1. Pr2Fe2O3Se2 in I4/mmm, No. 139: r2SCAN meta-GGA (remark: 4f levels left out) theoretical min. direct gap 0.63 eV
2. YNiP in P6_3/mmc, No. 194: r2SCAN meta-GGA wavelength of the reflectance dip 410 nm, reflectance at the dip 27 %
3. Y3Cu4Si2 in P-62m, No. 189: r2SCAN meta-GGA ε_2^inter(3 eV) 13, ε_2^inter(5 eV) 7.2
4. Na2SnIr2S6 in C2/m, No. 12: r²SCAN + spin-orbit coupling spin splitting of the valence band 0.00 meV, coefficient α of the SOC-induced valence-band spin splitting 0.00 eV Å, magnitude of the conduction-band spin splitting 0.00 meV, spin-splitting strength α in the conduction band 0.00 eV Å
5. ThGa in Pnma, No. 62: r2SCAN meta-GGA spontaneous magnetization 0.077 T, spin polarization ratio at the Fermi level -9 %
6. CsAcSnS3 in P2_1/m, No. 11: r²SCAN + spin-orbit coupling spin splitting of the valence band 0.00 meV, coefficient α of the SOC-induced valence-band spin splitting 0.00 eV Å, magnitude of the conduction-band spin splitting 0.00 meV, spin-splitting strength α in the conduction band 0.00 eV Å
7. ZnMnTe2 in R3m: r²SCAN+rVV10 density of states effective mass for electrons 0.96 mₑ, effective density of states for electrons at T = 300 K 2.4e+19 cm⁻³, splitting between the lowest CB and the next like-spin CB 0.14 eV, hole effective mass 0.69 mₑ, hole DOS effective mass 1.7 mₑ, valence-band effective DOS at 300 K 5.7e+19 cm⁻³
8. TlSn2(PO4)3 in R-3c, No. 167: r2SCAN meta-GGA G 53.7 GPa, Young's modulus 142 GPa, Poisson coefficient 0.32, density 4.80 g/cm3, hydrostatic bulk modulus 129 GPa, A^U 0.50